{"compound": "monoclinic HfO2", "system": "complex of an interstitial lithium atom and nitrogen replacing oxygen, charge +1, spin 1/2, on the O site with 3 Hf at a mean 2.08 Å, about C1 symmetry, nucleus: Li with 4 O at 1.81 to 2.27 Å, 1 N at 2.11 Å and 3 Hf at 2.46 to 2.75 Å, part of the defect, 2.11 Å from the atom with the most spin", "method": "r2SCAN on HSE06 geometries", "remark": "this charge is never the stable one", "⁷Li Fermi contact coupling A_iso [MHz]": -2.03, "anisotropic ⁷Li hyperfine constant b (A∥ = a + 2b) [MHz]": 2.23, "⁷Li quadrupolar coupling constant C_Q [MHz]": 0.24, "local spin population from Voronoi analysis [electrons]": 0.001}